Ca$_2$SnO$_4$ (calcium orthostannate) [No. 55], (010) in-plane biaxial strain of +3% by PBEsol+D3(BJ) (remark: doubtful) → harmonic mean of the directional hole effective masses 1.984 m_e